Computed values

When a Cs2KNiF6(110) slab (Fm-3m) (film thickness 6.3 Å) is calculated with WC (remark: doubtful: it includes the strain energy of another functional's geometry), the surface energy is 0.34 J/m².
We ran r²SCAN on a ZrNb2N(100) slab (P4/nmm) (film thickness 6.6 Å) and found that its surface energy is 2.49 J/m².
We ran r²SCAN on the (0001) surface of hexagonal TbH3O3 (P63/m) (8.8 Å film) and found that its surface energy is 0.55 J/m².
When a Ba3Pd2Zn4(110) slab (C2/m) (film thickness 8.3 Å) is calculated with r²SCAN, the surface energy is 0.69 J/m².
When a Pd2In(110) slab (C2/m) (film thickness 3.7 Å) is calculated with PET-OMAD-S (machine-learned potential), the surface energy is 1.51 J/m².
We ran PBEsol on a Mn2Fe3Pd(010) slab (C2/m) (film thickness 5.3 Å) (remark: doubtful) and found that its surface energy is 2.85 J/m².
When a VAl5(10-10) slab (P6322) (film thickness 4.2 Å) is calculated with PBEsol, the surface energy is 1.79 J/m².
When a V4CrCo(110) slab (P4/mmm) (film thickness 4.1 Å) is calculated with LDA (remark: doubtful: it includes the strain energy of another functional's geometry), the surface energy is 3.06 J/m².
We ran LDA on a fluorite-type PtSn2(311) slab (film thickness 7.8 Å) (remark: doubtful: it includes the strain energy of another functional's geometry) and found that its surface energy is 1.06 J/m².
We ran HSE12s on the (11-20) surface of HgZn3STe3 (P3m1) (10.6 Å film) (remark: doubtful: it includes the strain energy of another functional's geometry) and found that its surface energy is 0.08 J/m².
When a BaMnP2S8(11-20) slab (P-3) (film thickness 8.7 Å) is calculated with r²SCAN+rVV10 (remark: doubtful: the cell isn't fully relaxed), the surface energy is 0.61 J/m².
We ran EAM (force field) on an Ag5Cu3(11-20) slab (R3m) (film thickness 5.6 Å) and found that its surface energy is 1.07 J/m².